Simulation summary

formula  case  theory  remark  result
a free-standing (110) film of 8 cation layers cut from cubic (Fm-3m) ZrO2  bare  PBEsol on r²SCAN+rVV10 geometries  not checked against measurements  relative energy of the parent bulk polymorph, referenced to bulk monoclinic P21/c 143.3 meV per cation
HfCp(NMe2)3 adsorbed on bare Ge(100), with buckled dimers (p(2×2))  coverage 0.78 per nm², intact  r²SCAN+rVV10  partly dissociated, with a bond stretched by over 18%  adsorbate net charge from Bader analysis 0.06 e; vacuum energy level shift on adsorption -1.47 eV